At the r2SCAN+rVV10 level, the 119Sn Mössbauer effect in monoclinic K2SnSbH (space group P2_1/m, no. 11) shows an isomer shift against CaSnO3 or SnO2 (Sn) of 2.24 mm/s, a quadrupole splitting (Sn) of 1.35 mm/s, a field gradient Vzz (Sn) of -16.3 ×10²¹ V/m² and a field gradient's asymmetry (Sn) of 0.09. At the r2SCAN level, hexagonal YbH2 (space group P6_3/mmc, no. 194) shows a states at the Fermi level per eV per atom of its element (Yb 5d) of 0.12, a states at the Fermi level per eV per atom of its element (Yb 4f) of 0.23 and a states at the Fermi level per eV per atom of its element (H 1s) of 0.013. According to r2SCAN, hexagonal Ca2PdSi3 (space group P6/mmm, no. 191) has a colour CIELAB (L*) of 70, a colour CIELAB (a*) of -5, a colour CIELAB (b*) of -2 and a colour CIELAB (C*) of 6. According to r2SCAN+rVV10, BaMnSe2 (space group P21/c) has a formation energy of -1.6 eV/atom. At the r2SCAN+rVV10 level, SrAuSb (space group P63/mmc) shows a mean Bader basin volume (Sr) of 19.6 Å³, a mean Bader basin volume (Au) of 29.9 Å³ and a mean Bader basin volume (Sb) of 33.6 Å³. At the r2SCAN level, CaIrIn3Ga (space group Pmma) shows a field gradient Vzz (Ca) of -2.23 ×10²¹ V/m², a field gradient's asymmetry (Ca) of 0.91, a quadrupole coupling size (Ca) of 2.20 MHz, a highest NQR line (Ca) of 0.430 MHz, a field gradient Vzz (Ga) of 6.92 ×10²¹ V/m² and a field gradient's asymmetry (Ga) of 0.51. According to r2SCAN, triclinic C17H16BrNO3S (space group P-1, no. 2) has a r2SCAN gap without the coupling of 3.37 eV. At the r2SCAN level, orthorhombic Ca3Zn4Si4 (space group Immm, no. 71) shows a colour CIELAB (L*) of 79, a colour CIELAB (a*) of -1, a colour CIELAB (b*) of -2 and a colour CIELAB (C*) of 2. According to r2SCAN, monoclinic Hf4Ni2Al5 (space group P2/m, no. 10) has a states at the Fermi level of 0.40 per eV per atom. According to r2SCAN, cubic Pd7Sn (space group Fm-3m, no. 225) has an absorption of a small sphere in water (400 to 700 nm) of 18 μm²/μm³ and an absorption of a small sphere in water (700 to 1350 nm) of 3.8 μm²/μm³. At the r2SCAN level, tetragonal Hf2CoRh (space group P4/mmm, no. 123) shows a volume of 17 Å³/atom. At the r2SCAN level, Sc2Mg2Zn (space group I4/mmm) shows a resistivity times mean free path along worst axis of 22.3 ×10⁻¹⁶ Ω m². According to HSE06, trigonal Cs3SrCd2Cl9 (space group P-3m1, no. 164) has a calculated band gap of 4.6 eV. According to r2SCAN+rVV10, rhombohedral Y8BTe4Se3 (space group R-3m, no. 166) has an interband ε2 (0.5 eV) of 37, an interband ε2 (0.75 eV) of 20, an interband ε2 (1 eV) of 13, an interband ε2 (1.25 eV) of 8.7, an interband ε2 (1.5 eV) of 11 and an interband ε2 (2 eV) of 6.5. According to r2SCAN, orthorhombic Ba8In2Al (space group Immm, no. 71) has a site moments (In) of -0.06 μB and a site moments (Al) of -0.04 μB. At the r2SCAN level, Ba3AlSn2O9 (space group P-3m1) shows a states at the Fermi level of 0.40 per eV per atom.